crystal  space group  functional  remark  energy of mixing from Sc3ZnN and Sc3MnN in the R-3c structure [meV/atom]
rhombohedral MnN2Sc6Zn  R32, No. 155  WC  doubtful: it includes the strain energy of another functional's geometry  12.15